Crystal; Space group; System; Theory; Remark; Surface energy [J/m²]
cubic NbSi; No. 198; (001) surface plane, film 10.0 angstroms in thickness; PET-MAD-S 1.6 (machine-learned potential); -; 2.05
orthorhombic Ga₄Zn₃Mg₂; No. 69; (110) surface plane, film 4.4 angstroms in thickness; DFT (r2SCAN); doubtful: the cells may differ in a second way, such as a distortion that only some of them made, so their differences needn't come from the stated change; 0.71
hexagonal PdS; No. 194; (112̄0) surface plane, film 7.2 angstroms in thickness; DFT (r2SCAN); doubtful: it includes the strain energy of another functional's geometry; 0.56
tetragonal Al₅Ni₄Ti; No. 123; (110) surface plane, film 8.0 angstroms in thickness; DFT-PBEsol; -; 1.83